DFT results

Crystal  System  Theory  Remark  Result
0.5 ML O(3-fold hollow)/Mo(110)-(2×1)  O atom (bonded to C, and to Mo of the surface) of intact adsorbed CO2, at a coverage of 0.89/nm²  PBEsol ΔSCF on r2SCAN+rVV10 geometries  -  O 1s XPS peak position on a Fermi-referenced binding-energy scale calibrated with one measured line 530.69 eV
α-cristobalite SiO2(101) with 4.9 single silanols per nm²  surface O atom (bonded to Si, and to Ta of the adsorbate; 0.1 Å above the adsorbate-free surface's top heavy atom) beside reacted Ta(NtBu)(NMe2)3 (turned into C10H29N4Ta (with H2 from the slab, on O)), coverage 0.61 per nm²  r2SCAN ΔSCF on r2SCAN+rVV10 geometries  its lab check passed, but had no case like this; other products may be lower  O 1s XPS binding energy referred to the vacuum level of the surface before adsorption and calibrated to a single measured peak 536.70 eV; O 1s binding energy shift relative to the substrate peak -1.27 eV; initial-state term of ΔE_B(O 1s) relative to the substrate line -0.44 eV; relaxation contribution to the O 1s chemical shift with respect to the substrate peak -0.83 eV
hydroxylated m-HfO2(-111) slab with 2.3 singly coordinated and 2.3 bridge-bonded OH groups per nm² of surface  surface O atom (bonded to H and Hf, and to Ru of the adsorbate; accepting an H bond from O; 0.1 Å above the adsorbate-free surface's top heavy atom) beside the adsorbed product of the step Ru(chd)(CO)3 → Ru(chd)(CO)2* + CO (chd = 1,3-cyclohexadiene), at a coverage of 0.76/nm²  PBEsol ΔSCF on r2SCAN+rVV10 geometries  its lab check passed, but had no case like this; the product may have lower forms  O 1s XPS binding energy referred to the vacuum level of the surface before adsorption and calibrated to a single measured peak 536.39 eV; O 1s binding energy shift relative to the substrate peak 1.04 eV
a-Al2O3 (7.2 OH/nm²)  surface O atom (bonded to H and 2 Al; donating an H bond to O; 2.5 Å below the adsorbate-free surface's top heavy atom) beside intact adsorbed TaF5, at a coverage of 0.90/nm²  HSE06 ΔSCF on r2SCAN+rVV10 geometries  its lab check passed, but had no case like this; one small patch, and a learned potential made the glass; the surface is metastable, as it has a lower form; a bond of the surface opens  O 1s XPS binding energy referred to the vacuum level of the surface before adsorption and calibrated to a single measured peak 538.22 eV; O 1s binding energy shift relative to the substrate peak 2.23 eV
pristine NiAl(110)  O atom (bonded to C and Si) of intact adsorbed Si(OEt)4, at a coverage of 1.08/nm²  PBEsol ΔSCF on r2SCAN+rVV10 geometries  its lab check passed, but had no case like this; partly dissociated, with a bond stretched by over 18%; the hole is probably overscreened in this small cell  O 1s XPS peak position on a Fermi-referenced binding-energy scale calibrated with one measured line 532.25 eV
hydroxylated wurtzite ZnO(0001) with a bridging OH density of 5.6 × 10¹⁴ cm⁻²  surface O atom (bonded to H and 2 Zn; accepting an H bond from O; 0.2 Å above the adsorbate-free surface's top heavy atom) beside the adsorbed product of the step O-H* + InMe3 → O-InMe2* + CH4, at a coverage of 0.92/nm²  r2SCAN ΔSCF on r2SCAN+rVV10 geometries  its lab check passed, but had no case like this; the slab has an unscreened polarization field; the slab's own field lowers the top's lines by roughly 0.2 eV against the substrate's; the product may have lower forms  O 1s XPS binding energy referred to the vacuum level of the surface before adsorption and calibrated to a single measured peak 534.47 eV; O 1s binding energy shift relative to the substrate peak 1.20 eV; initial-state term of ΔE_B(O 1s) relative to the substrate line 0.16 eV
hydroxylated β-Ga2O3(010) surface with 5.8 terminal and 5.8 bridging OH groups per nm²  surface O atom (bonded to 2 Ga, and to Mo of the adsorbate; 1.9 Å below the adsorbate-free surface's top heavy atom) beside the adsorbed product of the step O-H* + MoO2Cl2 → O-MoO2Cl* + HCl, at a coverage of 0.73/nm²  HSE06 ΔSCF on r2SCAN+rVV10 geometries  its lab check passed, but had no case like this; the product may have lower forms  O 1s XPS binding energy referred to the vacuum level of the surface before adsorption and calibrated to a single measured peak 536.33 eV; O 1s binding energy shift relative to the substrate peak 0.57 eV
bare a-InGaZnO4 surface  surface O atom (bonded to Ga, Zn and In, and to Sn of the adsorbate; 1.7 Å below the adsorbate-free surface's top heavy atom) beside intact adsorbed Sn(NMe2)4, at a coverage of 0.86/nm²  PBEsol ΔSCF on r2SCAN+rVV10 geometries  its lab check passed, but had no case like this; one small patch, and a learned potential made the glass  O 1s XPS binding energy referred to the vacuum level of the surface before adsorption and calibrated to a single measured peak 536.13 eV; O 1s binding energy shift relative to the substrate peak 0.05 eV
uncovered (111) face of iridium  O atom (bonded to 2 O, and to Ir of the surface) of intact adsorbed O3, at a coverage of 0.98/nm²  PBEsol ΔSCF on r2SCAN+rVV10 geometries  at best metastable, as a reacted form is lower  O 1s XPS peak position on a Fermi-referenced binding-energy scale calibrated with one measured line 532.97 eV
m-HfO2(010) between two W(110) contacts (5.6 extra O/nm²)  O atom (bonded to 3 W at 2.21 to 2.40 Å and 2 Hf at 2.29 to 2.36 Å; 1.5 Å into the monoclinic HfO2(010) from the electrode's outer plane) in a stack  PBEsol ΔSCF on r2SCAN geometries  atoms' shifts narrowly missed their lab check; one small model of the interface; the oxide's binding energies are probably too high  Fermi-level-referenced O 1s binding energy (calibrated with one measured line) 531.40 eV